Compound & Space group & Case & Functional & Remark & Result \\
\hline
Ta$_3$Mo & Immm, #71 & - & DFT-PBEsol & - & DOS near E$_F$ (about ±0.2 eV) 0.928 states/eV per atom; mean Fermi velocity ⟨v$_F$⟩ 4.812 10⁵ m/s \\
Sc$_3$Co$_2$Ga & P4/mmm, #123 & -3.6% strain along the [001] axis, no transverse cell relaxation & DFT-r2SCAN & - & DOS near E$_F$ (about ±0.2 eV) 0.413 states/eV per atom; spin polarization P close to the Fermi level 38.29 %; maximum local spin moment 1.272 μB; uniaxial tensile stress (negative in compression) -5.068 GPa \\
TaNi$_3$ & P6$_3$/mmc, #194 & - & vdW-DF3-opt2 & - & DOS near E$_F$ (about ±0.2 eV) 0.507 states/eV per atom \\
ordered Ta$_{0.4}$Nb$_{0.6}$ & Fmmm, #69 & - & r2SCAN+SOC & - & DOS near E$_F$ (about ±0.2 eV) 1.388 states/eV per atom \\
Hg2Mn3S2Te3 & R3m & - & DFT-PBEsol & not the ground state & DOS near E$_F$ (about ±0.2 eV) 0.319 states/eV per atom; spin polarization P close to the Fermi level -49.97 %; maximum local spin moment 4.373 μB \\
CdRh$_2$In & Fm-3m, #225 & - & WC & - & DOS near E$_F$ (about ±0.2 eV) 0.366 states/eV per atom; mean Fermi velocity ⟨v$_F$⟩ 5.987 10⁵ m/s \\
MgMnNi4Au2N2 & I4/mmm & -3% biaxial strain in the (100) plane, other dimensions held & DFT-HSE06 & not the ground state & DOS near E$_F$ (about ±0.2 eV) 0.139 states/eV per atom; spin polarization P close to the Fermi level -16.25 %; maximum local spin moment 3.378 μB \\
Lu$_2$CS & P6$_3$/mmc, #194 & in the unit cell of Sc$_2$CS & DFT-PBEsol & - & DOS near E$_F$ (about ±0.2 eV) 0.122 states/eV per atom \\